First-principles data

compound, symmetry, case, method, remark, result
SrPt2, Fd-3m, -, LAK, doubtful: it includes the strain energy of another functional's geometry, formation energy from the elements -1.0 eV atom⁻¹
iron dibromide (FeBr2), -, "2D sheet, bilayer, 0° twist, Br atop Fe", rev-vdW-DF2, -, electron work function 5.4 eV
BiSbSe3, -, sheet, vdW-DF-C09, -, formation energy from the elements -0.3 eV atom⁻¹
Ge2Sb2S5, -, "2D sheet, bilayer, 0° twist, S over deeper-lying S", r2SCAN+rVV10, -, calculated energy band gap 0.6 eV